Computed values

Within LDA+U, Zn2SO4 in P2/c is found to have a conduction-band effective mass of 0.39 m₀.
Within mBJ, NbHf₂LuO₈ in No. 119 is found to have a conduction-band effective mass of 1.42 m₀.
Ga₄Te₂SeS in No. 160 was studied in HSE06+D3(BJ) (remark: doubtful), where its conduction-band effective mass equals 0.31 m₀.
AlCuS2 in R-3m was studied in HSE06, where its conduction-band effective mass equals 0.39 m₀. Experiment gives AlCuS2 (I-42d) an electron mass of 0.12 m_e (single crystal, exciton reflectivity analysis).
Within r2SCAN, Lu3AlO6 in Cmc21 (+3.6% biaxial strain in the (100) plane) is found to have a conduction-band effective mass of 0.37 m₀.
Within HSE06, Al₃SbO₇ in No. 160 (in the unit cell of Al₃PO₇) is found to have a conduction-band effective mass of 0.57 m₀.
Mg₂PAs₃ in No. 36 was studied in HSE06, where its conduction-band effective mass equals 0.44 m₀.
In2Ga2GeO8 in C2/m was studied in PBEsol+D3, where its conduction-band effective mass equals 0.23 m₀.